Q: What does GGA-PBE give for Sc5AlN6 (#12) (-0.5% axial strain in the [100] direction)?
A: The lattice constant a is 16.23 Å, the lattice constant b is 3.146 Å, the lattice constant c is 5.464 Å, the density is 4.231 g/cm³, the mean distance to the nearest neighbour is 2.198 Å and the shortest distance from N to its first shell of neighbours is 2.145 Å.

Q: What does GGA-PBEsol give for HfCu (#8)?
A: The lattice constant a is 6.419 Å, the lattice constant b is 8.126 Å, the lattice constant c is 5.159 Å, the density is 12.28 g/cm³, the mean distance to the nearest neighbour is 2.596 Å and the β of the conventional cell is 103.3 °.

Q: What does GGA-PBEsol give for Fe6PtNi (#123) (-2% (001) biaxial strain)?
A: The lattice constant a is 3.819 Å, the lattice constant c is 6.453 Å, the density is 10.39 g/cm³, the mean distance to the nearest neighbour is 2.472 Å, the shortest distance from Fe to its first shell of neighbours is 2.443 Å and the longest distance from Fe to its first shell of neighbours is 3.226 Å.

Q: What does GGA-PBE give for Ti5Nb2N7 (#12) (+2.25% (010) biaxial strain)?
A: The lattice constant a is 10.33 Å, the lattice constant b is 2.992 Å, the lattice constant c is 9.329 Å, the density is 6.057 g/cm³, the mean distance to the nearest neighbour is 2.140 Å and the shortest distance from N to its first shell of neighbours is 2.112 Å.

Task: estimate the GGA-PBE result for RuCoPtSi6 (#44) (+1% (100) biaxial strain).
Answer: lattice constant a 3.824 Å, lattice constant b 5.985 Å, lattice constant c 11.63 Å, density 6.530 g/cm³, mean distance to the nearest neighbour 2.366 Å and shortest distance from Ru to its first shell of neighbours 2.449 Å

Task: estimate the GGA-PBEsol result for InBPSb (#160) (pressurized to 6 GPa).
Answer: lattice constant a 3.808 Å, lattice constant c 19.24 Å, density 5.739 g/cm³, mean distance to the nearest neighbour 2.149 Å, shortest distance from In to its first shell of neighbours 2.438 Å and longest distance from In to its first shell of neighbours 2.727 Å

Q: What does GGA-PBE give for Ir3Pt (#65) (+0.8% axial strain in the [100] direction)?
A: The lattice constant a is 5.541 Å, the lattice constant b is 7.759 Å, the lattice constant c is 2.760 Å, the density is 21.60 g/cm³, the mean distance to the nearest neighbour is 2.754 Å and the shortest distance from Ir to its first shell of neighbours is 2.754 Å.

Experimentally, ZnSe (F-43m) has a density of 5.266 g/cm³.
Q: What does GGA-PBEsol give for 6H-ZnSe (P63mc)?
A: The lattice constant a is 3.979 Å, the lattice constant c is 19.53 Å, the density is 5.370 g/cm³, the mean distance to the nearest neighbour is 2.437 Å, the shortest distance from Se to its first shell of neighbours is 2.436 Å and the longest distance from Se to its first shell of neighbours is 2.443 Å.

Q: What does GGA-PBE give for SiSn (#15) (-1% (001) biaxial strain)?
A: The lattice constant a is 8.494 Å, the lattice constant b is 8.490 Å, the lattice constant c is 7.306 Å, the density is 4.496 g/cm³, the mean distance to the nearest neighbour is 2.497 Å and the shortest distance from Si to its first shell of neighbours is 2.378 Å.

Q: What does GGA-PBEsol give for MoFe2Al (I4/mmm)?
A: The lattice constant a is 4.138 Å, the lattice constant c is 5.691 Å, the density is 7.996 g/cm³, the mean distance to the nearest neighbour is 2.511 Å, the shortest distance from Fe to its first shell of neighbours is 2.511 Å and the longest distance from Fe to its first shell of neighbours is 2.511 Å.

Q: What does GGA-PBEsol give for In7GaAs6Sb2 (#6)?
A: The lattice constant a is 10.64 Å, the lattice constant b is 4.345 Å, the lattice constant c is 10.66 Å, the density is 5.603 g/cm³, the mean distance to the nearest neighbour is 2.619 Å and the β of the conventional cell is 109.5 °.

Task: estimate the GGA-PBEsol result for a sheet of GeTe.
Answer: lattice constant a 4.174 Å, lattice constant b 4.230 Å, mean distance to the nearest neighbour 2.698 Å, height between the outermost atoms 3.032 Å, shortest distance from Ge to its first shell of neighbours 2.698 Å and longest distance from Ge to its first shell of neighbours 3.120 Å

As measured, CaMoO3 (perovskite type, Pnma) has a density of 5.171 g/cm³ (X-ray cell volume).
Task: estimate the GGA-PBEsol result for CaMoO3 (Cmcm).
Answer: lattice constant a 2.913 Å, lattice constant b 10.24 Å, lattice constant c 7.420 Å, density 5.523 g/cm³ and mean distance to the nearest neighbour 2.079 Å

Task: estimate the r²SCAN result for VTa2NbN4 (#156).
Answer: lattice constant a 3.119 Å, lattice constant c 11.76 Å, density 9.413 g/cm³, mean distance to the nearest neighbour 1.936 Å, shortest distance from Nb to its first shell of neighbours 1.984 Å and longest distance from Nb to its first shell of neighbours 2.118 Å

Task: estimate the GGA-PBEsol result for Hf2ZrTiO8 (#6).
Answer: lattice constant a 5.336 Å, lattice constant b 3.401 Å, lattice constant c 7.575 Å, density 7.785 g/cm³, mean distance to the nearest neighbour 2.019 Å and β of the conventional cell 104.5 °

Task: estimate the GGA-PBEsol result for Zr4C3N (#166).
Answer: lattice constant a 3.286 Å, lattice constant c 32.12 Å, density 6.883 g/cm³, mean distance to the nearest neighbour 2.299 Å, shortest distance from C to its first shell of neighbours 2.278 Å and longest distance from C to its first shell of neighbours 2.359 Å